With rev-vdW-DF2, we obtain for Ni(iPr-dad) adsorbed on Ni/Si-terminated NiSi(111) (iPr-dad: 1,4-diisopropyl-1,4-diazabutadiene) (remark: this method missed its lab check) a formation energy ΔEf with respect to solid nickel and gaseous CH4, NH3 and H2 of 4.82 eV. With optB88-vdW//rev-vdW-DF2, we obtain for CHC adsorbed on O-precovered Mo(110) with 10.7 O atoms per nm² (supercell area of 1.12 nm²) (remark: the same calculation in rev-vdW-DF2 missed its lab check on clean surfaces; the layer has a lower arrangement that the search missed) a ΔE_form (ref. CH4(g) and H2(g)) of 2.23 eV and a change in E_ads with respect to the pristine surface (positive = less strongly bound) of 1.13 eV.